Formula & Symmetry & Case & Functional & Work function [eV] \\
\hline
HfVGe (112) surface & I4/mmm, tetragonal & - & r2SCAN meta-GGA & 4.33 \\
Zr4NbTe4 & I4/m & (210) surface & r2SCAN+rVV10 & 3.50 \\
MnPd5 (131) surface & Cmmm, orthorhombic & - & r2SCAN meta-GGA & 4.92 \\
Ti2Ge3 (101) surface & Cmce, orthorhombic & - & r2SCAN meta-GGA & 4.45 \\